{"formula": "HfO2 (amorphous, initially bare) after 2-for-1 substitution of F for O at 7.5 O sites per square nanometer", "case": "removal of one surface atom as HfF4(g), 1.20 nm² supercell", "xc": "rev-vdW-DF2//r2SCAN+rVV10", "remark": "not checked against measurements; a rebuilt layer, which a real surface needn't reach; an upper bound; one patch of a glass that a learned potential made; the slab may be too thin", "lowest-energy removal cost among the sites examined, any ligands taken off the surface [eV]": 2.68}
{"formula": "amorphous InGaZnO4 film surface with an areal OH density of 6.9/nm²", "case": "reaction O-H* + HfCl4 → O-HfCl3* + HCl at a full inhibitor layer of (dimethylamino)trimethylsilane (bound by SiMe3(NMe2) + H* → SiC3H9* + C2H7N; 3.4 per nm²), surface cell area 1.16 nm²", "xc": "optB88-vdW//r2SCAN+rVV10", "remark": "not checked against measurements; from a constrained structure, not a true saddle; one patch of a glass that a learned potential made; the slab has a lower form; the true top may be higher", "transition-state energy relative to the separated reactants [eV]": 1.23, "surface reaction barrier starting from the adsorbed state [eV]": 1.72, "shift of the transition-state energy by the inhibitor, inhibited less uninhibited surface, each at its best site [eV]": 2.89}
{"formula": "low quartz (SiO2)", "case": "vacancy–S defect pair (VO–SO), overall spin moment 1 μB when the defect charge is +1, 0 μB when it is 0, metastable arrangement when it is 0", "xc": "HSE06 hybrid DFT", "remark": "one charge is never the lowest (negative U); such values missed their lab check", "PL FWHM (0 K, electron capture, initial charge +1) [eV]": 0.67, "PL band width W(0 K) for hole capture by the 0 state [eV]": 0.65}
{"formula": "reaction 2 MoOF4(g) + 3/2 N2H4(g) → Mo(s) + MoO2F2(g) + 3/2 N2(g) + 6 HF(g)", "xc": "r2SCAN+rVV10//rev-vdW-DF2", "remark": "this method missed its lab check, putting depositions too far uphill", "reaction energy from total electronic energies [eV]": 2.17, "Gibbs free energy of reaction at 200 °C and 1 bar partial pressure of each gas [eV]": -1.50, "Gibbs free energy of reaction at 300 °C and 1 bar partial pressure of each gas [eV]": -2.19, "Gibbs free energy of reaction at 400 °C and 1 bar partial pressure of each gas [eV]": -2.89}
{"formula": "CO2 on Si(100)-(2×1) where every dimer carries one OH on one atom and one H on the other, the OH always on the same side of the row", "case": "coverage 0.85 per nm², reacted: 1 of its O on 1 Si, its C on 1 Si, inserted into a surface bond, and in the surface 1 Si-Si bond opened", "xc": "HSE06-D3//r2SCAN+rVV10", "remark": "not checked against measurements; other products may be lower", "energy change on reactive adsorption of the gas-phase molecule (negative if exothermic) [eV]": -0.61}
{"formula": "near-interface N vacancy in Al2O3/GaN(0001)", "case": "4.1 Å into the GaN from interface 1, the Ga face, (0001), of GaN against Al2O3, total charge +1, reaction: the N vacancy + H2 → 2 H on its cations", "xc": "r2SCAN meta-GGA", "remark": "one path at one site in one model; the H2 is bound to the site; only H's modes are counted; not checked against measurements", "ΔZPE of the forward barrier for H [eV]": -0.075, "zero-point energy correction to the forward activation energy, with deuterium [eV]": -0.053, "ZPE(transition state) − ZPE(final state) for hydrogen [eV]": -0.017, "ZPVE correction to the reverse reaction barrier with D [eV]": -0.012, "ΔZPE of reaction for H [eV]": -0.059, "zero-point energy contribution to ΔE of reaction, with deuterium [eV]": -0.042}
{"formula": "monoclinic ZrO2", "sg": "P21/c", "case": "interstitial Ar", "xc": "HSE06 hybrid DFT", "remark": "the carriers may be the host's own; a lower state may be missing; this method missed its lab check", "highest thermodynamically stable charge state [e]": 2, "lowest thermodynamically stable charge state [e]": -1}
{"formula": "beta-ZrF4 (-111)", "case": "ligand transfer F* + Si(CH3)4 → CH3* + SiF(CH3)3, which hands CH3 to a top Zr atom (originally bonded to 6 F), 1.80 nm² supercell", "xc": "r2SCAN+rVV10", "atomic charge of the reacting Zr atom at the transition state from Bader analysis [e]": 2.81, "atomic charge of the reacting F atom at the transition state from Bader analysis [e]": -0.80, "atomic charge of the reacting Si atom at the transition state from Bader analysis [e]": 2.90, "atomic charge of the reacting C atom at the transition state from Bader analysis [e]": -0.60}
{"formula": "normally bonded O atom near the interface of amorphous Al2O3 on bixbyite In2O3(001)", "case": "5.1 Å into the amorphous Al2O3 from interface 2, total charge +1, reaction: O-H → H on another O, sought towards the channel's middle", "xc": "r2SCAN + harmonic transition-state theory", "remark": "one path at one site in one model; the reactants have a lower arrangement; only H's modes are counted; no tunnelling; not checked against measurements", "deuterium kinetic isotope effect (kH/kD) on the forward rate constant at 125 °C": 3.7, "deuterium kinetic isotope effect (kH/kD) on the forward rate constant at 400 °C": 2.3}
{"formula": "amorphous In2O3 (a-In2O3)", "case": "In atom (neighbours O at 2.09, 2.12, 2.14, 2.22, 2.33 and 2.34 Å; nearest metal In at 3.37 Å; 2.57 Å from the defect) at interstitial H (charge +1; as a hydroxyl; nearest metals In at 2.5 Å, In at 2.6 Å, In at 2.7 Å, In at 2.8 Å and In at 3.0 Å)", "xc": "r2SCAN meta-GGA", "remark": "such values missed their lab check, which had only other elements; a learned potential made the glass", "¹¹⁵In NMR quadrupolar coupling parameter C_Q [MHz]": -209, "electric field gradient asymmetry parameter": 0.58}
{"formula": "dissociation of adsorbed C2H2 into 2 adsorbed CH on the Al/Ni-terminated NiAl(110) surface", "xc": "optB88-vdW//rev-vdW-DF2", "remark": "the same calculation in rev-vdW-DF2 missed its lab check", "Ea from the adsorbed reactant [eV]": 1.46, "transition-state level on the energy profile, with the gas-phase reactant as zero [eV]": -0.60}
{"formula": "In(OH)2(H2O)–AsH2 + H2O (aqueous In–As cleavage, InAs cluster model)", "case": "+3 explicit H2O, pure H2O, hydrolysis", "xc": "ωB97M-V/SMD//B3LYP-D4", "remark": "this method missed its lab check; includes the metal's uptake of water; the metal may hold too few waters", "reactant-complex free energy at 25 °C, referenced to the free reactants [kJ mol⁻¹]": -1.1, "Gibbs free energy change from the isolated reactants to the first transition state, which involves hydrogen transfer, at 25 °C [kJ mol⁻¹]": 97.8, "free energy ΔG of the uncleaved intermediate (no group other than water added to the metal) measured from the separate reactants at 25 °C [kJ mol⁻¹]": 41.4, "Gibbs energy of the In–As cleavage transition state (TS2) at 25 °C measured from the reactants at infinite separation [kJ mol⁻¹]": 54.0, "Gibbs energy ΔG of the post-reactive complex relative to the reactants at infinite separation (25 °C) [kJ mol⁻¹]": 46.9}
{"formula": "cation-codoped polar orthorhombic Hf0.5Zr0.5O2 containing Al (12.5% of cation sites) and Ta (12.5% of cation sites)", "case": "zero stress, single Hf12Zr12Al4Ta4O64 SQS, single domain, axis 1 ∥ long axis, axis 3 ∥ P (fluorite reference)", "xc": "r2SCAN meta-GGA", "remark": "not checked against measurements; the polar phase is strongly distorted", "31 component of the piezoelectric stress tensor e [C m⁻²]": -5.60, "32 component of the piezoelectric stress tensor e [C m⁻²]": -2.39, "15 component of the piezoelectric stress tensor e [C m⁻²]": -0.86, "24 component of the piezoelectric stress tensor e [C m⁻²]": -0.13}
{"formula": "C5H4CH3(ads) layer on the Rh(211) slab", "case": "supercell area of 1.78 nm²", "xc": "rev-vdW-DF2", "remark": "not checked against measurements", "average formation energy per adsorbate with respect to CH4 and H2 gases, 0.6 adsorbates/nm² [eV]": 3.89, "average formation energy per adsorbate with respect to CH4 and H2 gases, 1.1 adsorbates/nm² [eV]": 3.92, "average formation energy per adsorbate with respect to CH4 and H2 gases, 1.7 adsorbates/nm² [eV]": 4.02, "average formation energy per adsorbate with respect to CH4 and H2 gases, 2.2 adsorbates/nm² [eV]": 4.07, "average formation energy per adsorbate with respect to CH4 and H2 gases, 2.8 adsorbates/nm² [eV]": 4.43, "average formation energy per adsorbate with respect to CH4 and H2 gases, 3.4 adsorbates/nm² [eV]": 4.79}
{"formula": "the gas-phase reaction WOCl4 → WOCl3 + Cl", "xc": "r2SCAN-D4//PBE0-D3(BJ)", "molar reaction enthalpy at 298 K [kJ mol⁻¹]": 306.3}
{"formula": "Ti at the (20-21)[1-210] symmetric tilt grain boundary in hcp Ru", "case": "most stable site, one solute atom per 0.72 nm²", "xc": "r2SCAN meta-GGA", "distance between the titanium solute and its closest ruthenium neighbor [Å]": 2.69, "net atomic charge of the Ti solute (Bader) [e]": 1.47, "Voronoi cell volume of the Ti solute [Å³]": 14.9}